HSE06 run on A15 V3Sn, (001)-plane biaxial strain: +1% finished: average DOS within approximately ±0.2 eV of the Fermi level = 0.816 states/eV per atom, ΔE vs. the undeformed cell = 3.867 meV per atom, mean biaxial stress (tension positive) = 2.912 GPa
HSE06 run on Sc-Zr-Ni-Ga compound ScZrNi4Ga2 (P-6m2, #187) finished: average DOS within approximately ±0.2 eV of the Fermi level = 0.550 states/eV per atom
r²SCAN+SOC run on Co2PdSn4 (R-3m), +0.75% biaxial strain in the (0001) plane finished: average DOS within approximately ±0.2 eV of the Fermi level = 0.594 states/eV per atom, ΔE vs. the undeformed cell = 1.227 meV per atom, mean biaxial stress (tension positive) = 1.395 GPa
PBEsol+SOC run on Gd3ScS (gadolinium scandium sulfide) (Pm-3m, #221) finished: average DOS within approximately ±0.2 eV of the Fermi level = 1.758 states/eV per atom, largest single-site spin moment (m_max) = 6.849 μ_B, magnitude of the largest atomic orbital magnetic moment = 0.063 μ_B
LDA run on TiMo2Al (F-43m) finished: average DOS within approximately ±0.2 eV of the Fermi level = 1.045 states/eV per atom, average Fermi velocity = 2.565 10⁵ m/s
HSE06 run on NbWSe2Te2 (P3m1, #156) finished: average DOS within approximately ±0.2 eV of the Fermi level = 0.427 states/eV per atom
r2SCAN run on YCuP (P-62m), on the lattice of YRuP finished: average DOS within approximately ±0.2 eV of the Fermi level = 0.776 states/eV per atom
HSE06 run on W-Ru-Rh-Pt compound WRuRhPt (Pmmm, #47) finished: average DOS within approximately ±0.2 eV of the Fermi level = 0.565 states/eV per atom, average Fermi velocity = 4.735 10⁵ m/s